substitutional nitrogen impurity (N_O) in low-density (5.24 g cm⁻³) amorphous InGaZnO4, charge +1, as N bonded to an O, with O bonded to Ga at 1.94 Å, In at 2.20 Å, and N bonded to Ga at 1.93 Å, Ga at 1.95 Å, Zn at 2.00 Å by r²SCAN (remark: a learned potential made the glass) → interatomic distance of the O–N bond 1.585 Å, harmonic wavenumber of the highest localised defect vibration (host immobilised) 779 cm^-1, Bader charge of that O -0.85 e, Bader charge of that N -0.97 e